formula; space group; system; measured; functional; remark; result
MgHfPt2Sb2; Fdd2; neutral Va(Hf) defect, 24-atom cell, from the pure elements; -; r2SCAN meta-GGA; -; formation energy E_f 3.32 eV
CdZn4Se3Te2; Imm2; -; -; r2SCAN meta-GGA; -; electron effective mass 0.12 m₀
LaHfSbO6; P312; (11-20) surface, 5.4 Å film; -; HSE06 hybrid DFT; -; theoretical energy gap 4.24 eV
moly disilicide; Pnma; -; MoSi2 (I4/mmm): formation enthalpy = -31.48 kcal/mol (298 K); r2SCAN meta-GGA; -; E_f -0.46 eV atom⁻¹
Mg5Pd6Sn; P2/m; -; -; HSE06 hybrid DFT; -; electronic density of states near the Fermi level (within about 0.4 eV) 0.313 states/eV per atom
Sc3IrGa5; P-62m; -; -; DFT (PBEsol); doubtful; electronic density of states near the Fermi level (within about 0.2 eV) 0.360 states/eV per atom
BaPdAs; -; slab model of the (11-20) surface, about 9 Å thick, with Co for the outermost Pd; -; DFT (PBEsol); -; net magnetization 0.37 μB/atom
TiCoGe2; P4/nmm; (100)-oriented surface, 3.7 Å film; -; DFT (PBEsol); doubtful; electronic density of states near the Fermi level (within about 0.2 eV) 0.608 states/eV per atom
FePd2Ni6; C2/m; (001)-oriented surface, 10.8 Å film; -; DFT (PBEsol); -; E_surf 2.12 J/m²
ScPtAl; Pnma; neutral Sc(Pt) defect, 24-atom cell; -; MS-B86bl; -; electronic density of states near the Fermi level (within about 0.4 eV) 0.576 states/eV per atom
V3Ag2; I4/mmm; (110) surface, 6.4 Å film; -; BEEF-vdW; doubtful: it includes the strain energy of another functional's geometry; E_surf 1.67 J/m²
SrZn2Al6; P4/mmm; Ca(Sr) defect, 1 in 4; -; r2SCAN meta-GGA; -; "a-axis length 4.086 Å; unit-cell edge length c 9.833 Å; ⟨d_NN⟩ (dopant site, 16-fold coordination) 3.344 Å; ΔV/V (per-atom volumes) -1.055 %"
Cu3Al; P3m1; -; -; rev-vdW-DF2; -; electronic density of states near the Fermi level (within about 0.2 eV) 0.315 states/eV per atom
alpha-cristobalite beryllium difluoride; -; neutral F(i) defect, 48-atom cell, Be-rich; -; BEEF-vdW; doubtful: it includes the strain energy of another functional's geometry; formation energy E_f 6.30 eV
Cd2HgZnS4; I-42m; -; -; DFT (PBEsol); -; E_f -0.55 eV atom⁻¹
Au5Sb3; Pmm2; -; -; DFT (PBEsol); doubtful; electronic density of states near the Fermi level (within about 0.4 eV) 0.350 states/eV per atom